PBEsol at r²SCAN's lattice predicts that a complex of N at the O position and a native Zn interstitial (N_{O}–Zn_{i}) in B4 ZnO (C1 geometry, q = +1) has a mean distance from N to 3 Zn neighbours (for the defect's N) of 1.956 Å.
HSE06 at r²SCAN's lattice gives a complex of Li at the Zn position and N at the Se position (LiZn–NSe) in zinc-blende ZnSe (F-43m, cubic) (q = -1, C3v) (remark: the cell may be too small) a mean distance from N to 3 Zn neighbours (for the defect's N, 64-site cell, one k-point) of 1.990 Å and a bond length Li-N (at the defect, 64-site cell, one k-point) of 2.573 Å.